Computed values

antipolar orthorhombic (Pbca) Hf0.5Zr0.5O2 with Ba on 6.25% of the cation sites and compensating vacancies on 3.12% of the O sites, clamped to the polar phase's (001) plane at 0% biaxial strain, in its own lowest orientation, one quasi-random Hf15Zr15Ba2O62 cell / GGA-PBEsol (remark: not checked against measurements) / energy referenced to the polar Pca21 film: -21.5 meV per formula unit
F-terminated m-HfO$_2$($\bar{1}$11) (18.3 F nm⁻²), top Hf atom (originally bonded to 6 F; already out on the surface, 6.3 Å from its lattice site) carrying 3 hfac (the surface has 3 F fewer), on a reconstructed surface, cell area 1.31 nm² / r²SCAN+rVV10 (remark: crowded by its periodic images; the surface has many rebuilt forms, and lower ones may exist; the surface is metastable, as it has a lower form) / Bader charge q of the hafnium atom: 2.87 e / net Bader charge of all ligands: -2.05 e / Δz(Hf), outward positive: 0.09 Å / bond length from the Hf atom to its nearest bonded surface atom: 2.20 Å / residual coordination number of the Hf atom to the surface: 3
the aqueous oxidation of the Ga-P bond of Ga(OH)2(H2O)-PH2 (a cluster model of GaP) by H2O2, 3 further explicit waters, etchant at 1 mol/L, multistep oxidation / r²SCAN-D4/SMD//B3LYP-D4 (remark: this method missed its lab check; the metal has fewer neighbors than in many solids, so may react far more easily than its film; the metal may hold too few waters; ωB97M-V's barriers on metals are below measured ones) / lg(k/s⁻¹) per bond from Eyring theory at 25 °C and c(etchant) = 1 mol/L: 1.7
amorphous InGaO_x (In/Ga = 1/5), O atom (bonded to 3 Ga at 1.87 to 1.89 Å), pristine, quenched model 3 / r2SCAN meta-GGA (remark: such values missed their lab check; a learned potential made the glass) / oxygen-17 quadrupolar coupling C_Q: 6.13 MHz / quadrupolar asymmetry parameter η$_Q$: 0.27
bare (111)-oriented bixbyite In$_2$O$_3$ surface, etch step F2(g) → F (on 1 In and 1 O) + F (on 2 In), with the surface's In-O parted (F2 breaking its F-F bond), A$_{cell}$ = 1.78 nm² / r²SCAN+rVV10 / ΔZPE for reactant adsorption: 0.02 eV / zero-point term in the energy of reaction, referenced to the separated reactants: 0.03 eV
first intermediate along the pathway for F⁻-induced breaking of the Ge-O bond of Ge(SiH$_3$)$_3$-OH in water, with Ge(SiH$_3$)$_3$-OH as a SiGe cluster model, 3 further explicit waters, etchant at 1 mol/L, associative path; at this point: adduct / B3LYP-D4/C-PCM / Ge–O(leaving group) distance: 1.957 Å / interatomic distance between Ge and F in the new bond: 2.305 Å / angle between the newly bound group and the leaving group at the reaction center: 177 °
TiSi$_2$ (Cmcm, orthorhombic), C49 structure, axes a < c < b, uniaxial tension along [010], other stresses relaxed / r2SCAN meta-GGA / bond distance r_Ti–Si (bond with the largest elongation, ε$_{tensile}$ = 0%): 2.806 Å / bond distance r_Ti–Si (bond with the largest elongation, ε$_{tensile}$ = 1%): 2.822 Å / bond distance r_Ti–Si (bond with the largest elongation, ε$_{tensile}$ = 2.5%): 2.845 Å / bond distance r_Ti–Si (bond with the largest elongation, ε$_{tensile}$ = 5%): 2.887 Å / bond distance r_Ti–Si (bond with the largest elongation, ε$_{tensile}$ = 7.5%): 2.930 Å / bond distance r_Ti–Si (bond with the largest elongation, ε$_{tensile}$ = 10%): 2.976 Å
fluorinated β-Ga$_2$O$_3$(010) with 2.9 terminal and 8.7 bridging F per nm², etch step *GaF3 + *O + HF(g) + H2O(g) → *GaF3-F + *O-H + H2O(g) (HF splitting its H-F bond over GaF3 and O, with H2O as the proton's relay), A$_{cell}$ = 1.37 nm² / HSE06-D3(BJ)//r²SCAN+rVV10 (remark: the saddle covers only a later part of the step; the surface is metastable, as it has a lower form) / calculated electronic gap of the thin slab model at the TS geometry, counting surface states: 4.56 eV
perovskite-type BaZrO$_3$ with 2 La and 1 vacancy, both on the Ba sublattice, per 8 formula units, lowest-energy config. found, stress = 0, SG Pm, pseudocubic a ≤ b ≤ c, single domain, 0 K, const. strain / r²SCAN+rVV10 with PBEsol's Born charges and ε∞ (remark: this method missed its lab check; a very soft mode makes the permittivity uncertain along one axis; the cell is polar, so this may be a frozen ferroelectric's response) / orientationally averaged static dielectric constant: 44.5 / a-axis static dielectric constant: 35.7 / static permittivity ε$_b$: 61.1 / static dielectric tensor component ε$_{cc}$: 36.7
Ge, vanadium in an interstitial position, at the measured lattice, charge +2, spin 3/2, about Td symmetry, nucleus: V with 10 Ge at 2.58 to 2.86 Å, part of the defect and with the most spin / r²SCAN on HSE06 geometries / N↑ − N↓ in the atom's Voronoi cell: 2.535 electrons
SiCl$_4$/NiSi(111) adsorption system (Ni/Si-terminated, 6.9 CO/nm² preadsorbed), slab cell with a surface area of 1.16 nm² / rev-vdW-DF2 (remark: this method missed its lab check on clean surfaces; the surface itself rearranges) / chemisorption or physisorption energy (negative if bound): -0.51 eV / change in adsorption energy relative to the clean surface (positive = weaker binding): -0.10 eV
4H-SiC (P63mc), Mn on Si's site, 4H polytype, quasi-cubic (k) Si site, charge -1, 4 unpaired electrons, no free-carrier scattering, averaged over directions / HSE06 (partly with r²SCAN force constants) + T-matrix and Boltzmann transport (remark: the same calculation in r2SCAN missed its lab check on dopants that give free carriers; the defect's scattering is probably a little low; leaves out scattering by the defect's spin or reorientation; rough, as its electronic state depends on the k-points) / defect density required to reduce the lattice thermal conductivity by 10% at 300 K: 2.3e+18 cm⁻³ / defect density required to reduce the lattice thermal conductivity by 50% at 300 K: 4.4e+19 cm⁻³
[Sr(C$_6$H$_5$O$_2$)(H$_2$O)$_7$]+ in aqueous media, square antiprismatic, singlet, ligand bound by 1 phenolic O, protonated at phenolic O; ligand, in any protonation state: catecholate / ωB97M-V/SMD//B3LYP-D4 with no outer waters / HOMO level: -7.674 eV / lowest unoccupied MO energy (orbital may be spatially diffuse): 0.370 eV / implicit solvation energy: -362.0 kJ mol⁻¹ / magnitude of the dipole moment with the center of mass as origin: 17.09 D
CaF2 (Fm-3m), interstitial Si, in the lowest form on its migration path / GGA-PBEsol (remark: a rival form or path lies close; not checked against measurements) / lowest principal value of the force dipole tensor at defect charge q = 0 (positive when it dilates the crystal): 16.2 eV / second-largest principal component of the elastic dipole tensor for charge state 0 (positive if the defect expands the lattice): 16.2 eV / P$_1$ in the 0 charge state (elastic dipole principal values ordered P$_1$ ≥ P$_2$ ≥ P$_3$, positive for dilatation of the crystal): 18.1 eV
α-quartz SiO2 (P3221), Zr on Si's site next to interstitial O, charge +1, spin 1/2, about C1 symmetry, nucleus: Si with 4 O at 1.60 to 1.62 Å, 3.61 Å from the atom with the most spin / PBEsol on HSE06 geometries / N↑ − N↓ in the atom's Voronoi cell: 0.001 electrons
AuAl$_2$ (Fm$\bar{3}$m, cubic), v$_\text{Al}$[0] / PBEsol on r²SCAN geometries (remark: not checked against measurements) / defect formation energy with the Al chemical potential set to bulk Al: 1.92 eV
amorphous InGaZnO_x (In/Ga/Zn molar ratio 2/1/1), O atom (bonded to 4 In at 2.12 to 2.24 Å), pristine, quenched model 8 / HSE06 on r²SCAN geometries (remark: such values missed their lab check; a learned potential made the glass) / oxygen-17 quadrupolar coupling C_Q: -2.44 MHz
cleavage of the Si–N bond of the silicon nitride cluster model SiF$_3$-NHSiH$_3$ by H$_3$PO$_4$ in aqueous solution, 1 extra explicit H2O, etchant concentration 1 mol/L, stepwise via adduct / LC-ωPBE-D3(BJ)/SMD//B3LYP-D4 (remark: this method missed its lab check) / relative Gibbs energy of intermediate 3 (adduct, 25 °C, separated reactants = 0): -34.0 kJ mol⁻¹ / fourth-TS Gibbs energy measured from the separated reactants, Si-N breaks and 2 H transfers, 25 °C: 20.6 kJ mol⁻¹ / ΔG of the product complex vs. separated reactants (25 °C): -52.4 kJ mol⁻¹
lanthanum and tungsten co-doped tetragonal-phase Hf$_{0.5}$Zr$_{0.5}$O$_2$ (P42/nmc), at 12.5% and 6.25% of cation sites, respectively, fully relaxed, single Hf$_{13}$Zr$_{13}$La$_4$W$_2$O$_{64}$ SQS / r2SCAN meta-GGA (remark: the same calculation in r2SCAN+rVV10 missed its lab check; the tetragonal cell is distorted, and is tetragonal only on average) / energy above the polar orthorhombic phase (Pca2_1): -41.1 meV per formula unit
amorphous InGaO_x (In/Ga = 1/1), O atom (bonded to 3 In; 3.34 Å from the defect) at interstitial H (charge -1; as H on metal; nearest metals Ga at 1.5 Å, In at 2.3 Å, Ga at 3.2 Å, In at 3.3 Å and Ga at 3.3 Å) / LAK on r²SCAN geometries (remark: such values missed their lab check; a learned potential made the glass; usually not the lowest form at this charge) / oxygen-17 quadrupolar coupling C_Q: 5.50 MHz
H-terminated Si(110) (apart from the reaction site), those unreacted Si-H bonds that were held in place (7 per cell) around the step SiHCl3(g) → SiHCl2* + Cl* (at two bonded surface atoms (bare Si and bare Si)), 1.3 nm² per periodic cell / finite-field PBEsol (remark: not checked against measurements; the product may have lower forms; each bond is taken as a local mode) / ΣI_IR of their stretches (after the step, E ∥ surface normal): 31 km/mol
amorphous In-Ga-Zn oxide (In:Ga:Zn = 3:1:1), In atom (bonded to 5 O at 2.09 to 2.17 Å) (the lower in coupling of 2 such), defect-free, quenched sample 8 / HSE06 on r²SCAN geometries (remark: such values missed their lab check, which had only other elements; a learned potential made the glass) / C_Q(¹¹⁵In): 149 MHz
the fifth transition state in the aqueous cleavage of the Si-N bond of Si(NHSiH3)(NH2)2-NHSiH3 (a cluster model of silicon nitride) by HF2⁻ with NH4⁺, 3 further explicit waters, etchant at 1 mol/L, its parts already together, associative path; at this point: H transfer / ωB97M-V/SMD//B3LYP-D4 / WBI(Si–N_leaving): 0.45 / IAO partial charge of the central Si: 1.79 e / q$_{IAO}$(leaving N): -0.95 e
interstitial H near the interface of Al2O3 on cation-terminated In0.5Ga0.5As(001), 4.4 Å into the amorphous Al2O3 from interface 1, the upper cation-terminated (001) face of In0.5Ga0.5As against Al2O3, bonded to 1 O at charge +1, bonded to 1 Al at charge -1, Fermi level at the VBM of In0.5Ga0.5As, against H2 molecules / HSE06 hybrid DFT (remark: one site in one model; not checked against measurements) / formation energy for a defect charge of 0: 2.32 eV / formation energy for a defect charge of -1: 1.62 eV